DFT results

Compound	System	Functional	Remark	Result
amorphous In-Ga oxide (In:Ga = 1:2)	O atom (bonded to 3 Ga at 1.87 to 1.98 Å), defect-free, quenched sample 6	r2SCAN	such values missed their lab check; a learned potential made the glass	¹⁷O quadrupole coupling C_Q (eQV_zz/h) 5.10 MHz; asymmetry parameter of the nuclear quadrupole interaction 0.80
rock-salt GaN co-doped with 25 at.% Zn and 8.33 at.% W (cation basis)	fully relaxed, single Ga$_{32}$Zn$_{12}$W$_{4}$N$_{48}$ SQS	r²SCAN+rVV10	this method missed its lab check	ΔE relative to wurtzite 608.9 meV per formula unit